{"formula": "Ba2Au2Sn", "sg": "C2/c", "xc": "SevenNet-0 (machine-learned potential)", "minimum optical phonon frequency ω_min at the Γ point (imaginary modes negative) [cm-1]": 27.23}